First-principles data

formula, symmetry, system, method, remark, result
a-In–Ga–Zn–O with cation ratio In:Ga:Zn = 1:1:4, -, "Zn atom (bonded to 4 O; 2.55 Å from the defect) at interstitial H (charge -1; as a hydroxyl; nearest metals Zn at 2.5 Å, In at 2.5 Å, Zn at 2.6 Å, Zn at 2.6 Å and In at 2.7 Å)", HSE06 on r2SCAN geometries, "such values missed their lab check; a learned potential made the glass; it may ionize in a larger cell; metals trap two of the electrons, and in HSE06 such forms are almost never as stable as charge +1; includes a lasting rearrangement of the glass", C_Q(⁶⁷Zn) 14.6 MHz
Mo, Im-3m, "Al-F pair (Al on Mo's site and F off-centre on a vacant Mo site), 108-site supercell, 1.91 Å apart, on lattice sites 3.15 Å apart, sharing 4 host neighbours, F beside 4 Mo", r²SCAN, -, relaxation volume change ΔV_rel on pairing 1.3 Å^3; largest displacement among the host lattice atoms 0.11 angstrom; partial charge on aluminum from Bader analysis 1.23 e; minimum Al-Mo distance 2.67 angstrom; distance of the aluminum atom from its nominal lattice position 0.17 angstrom; partial charge on fluorine from Bader analysis -0.90 e
Ge–O bond cleavage in Ge(OH)3-OGe(OH)3 (GeO2 cluster model) by acetic acid in aqueous solution, -, "with 3 extra explicit water molecules and 1 M etchant, via an associative route", ωB97M-V/SMD//B3LYP-D4, this method missed its lab check, electronic energy of the product complex relative to the isolated reactants -49.3 kJ mol⁻¹
Al2O3, -, "primary knock-on aluminum atom, corundum lattice, primary knock-on atom with 6 bonds to O, 190-atom simulation cell at 0 K, initial velocity along [1 -0.1 -0.9 0.02], 42° off the direction of a bond partner, impact parameter 0.5 Å for the Al atom 2.8 Å ahead", r2SCAN molecular dynamics, this method missed its lab check in oxides; from the kinematics of one head-on collision with a free atom, minimum incident H ion energy to transfer the threshold displacement energy (any surviving defect) 611 eV; minimum incident He ion energy to transfer the threshold displacement energy (any surviving defect) 188 eV; minimum incident B ion energy to transfer the threshold displacement energy (any surviving defect) 104 eV; minimum incident F ion energy to transfer the threshold displacement energy (any surviving defect) 87.4 eV; minimum incident Ar ion energy to transfer the threshold displacement energy (any surviving defect) 88.1 eV; minimum incident As ion energy to transfer the threshold displacement energy (any surviving defect) 109 eV
the reaction Me-amd* → CH3NC(CH2)NCH3* + H* on Si-terminated IrSi(011) (axes b < a < c), -, "Me-amd: N,N'-dimethylacetamidinate", optB88-vdW//rev-vdW-DF2, not checked against measurements, ΔE of reaction with adsorbates at infinite separation 0.77 eV
clean (0001) surface of ruthenium, -, "surface Ru atom (bonded to 9 Ru, and to O and C of the adsorbate; level with the adsorbate-free surface's top heavy atom; one of 2 alike) beside intact adsorbed CO2, surface coverage 0.99 nm⁻²", r2SCAN+rVV10, -, Ru-Ru bond length (min) 2.56 angstrom; largest bonded Ru–Ru distance 2.80 angstrom; length of the Ru-O bond to the adsorbed species 2.12 angstrom; length of the Ru-C bond to the adsorbed species 2.36 angstrom
adsorbate-free anatase TiO2(101), -, "reaction Ti(hfac)3* + Hhfac(g) → Ti(hfac)4* + H* (on O) at a top Ti atom (originally bonded to 5 O), cell area 1.55 nm²", rev-vdW-DF2//r2SCAN+rVV10, not checked against measurements; a state may be metastable; crowded by its periodic images, ΔE of ligand uptake -0.02 eV
reaction Rh(acac)(cod)(g) + 3/4 AlH3(N(CH3)3)(g) → Rh(s) + 3/4 AlH3(g) + CH2CO(g) + 23/4 C2H4(g) + 3/4 HCN(g) + CO(g), -, "acac: acetylacetonate, cod: 1,5-cyclooctadiene", ωB97M(2) with measured sublimation enthalpies, the same calculation in ωB97M-V missed its lab check, enthalpy of reaction at 298 K 7.01 eV
H-decorated O vacancy near the interface of amorphous SiO2 on amorphous InGaZnO4 (interface model 2), -, "z = 6.6 Å into amorphous InGaZnO4, with z = 0 at interface 1", r²SCAN, one site in one model; the passivant doesn't stay bonded at the defect; not checked against measurements, "energy released on binding a free H atom, with the defect in charge state +1 both before and after 3.81 eV"
Si0.5Ge0.5(100)(2×1) at 1 ML Cl coverage (one Cl on each dimer atom), -, "Si2H6 adsorbed, supercell area of 1.22 nm²", r2SCAN+rVV10, "not checked against measurements; a lower, reacted state exists; one random arrangement of the alloy", molecular ΔE_ads (negative for binding) -0.23 eV
gas-phase reaction AlHF2 → AlHF + F, -, -, a collision-limit estimate on ωB97M(2)//PBE0-D3(BJ), not checked against measurements, "maximum possible log10 k∞ at 200 °C, k∞ in s⁻¹ -54.8; maximum possible log10 k∞ at 300 °C, k∞ in s⁻¹ -42.2; maximum possible log10 k∞ at 400 °C, k∞ in s⁻¹ -33.4"
ZrO2, Pca21, Li on Zr's site, r2SCAN with HSE06 band edges, -, "ZPL energy for electron capture by the -1 charge state 3.64 eV; relaxation energy for electron capture in charge state -1 3.49 eV; average phonon energy for electron capture in charge state -1 44 meV; HR factor S, lower limit (e⁻ capture, charge state -1) 80.2; configuration-coordinate crossing-point barrier for electron capture by the -1 charge state 0.00 eV"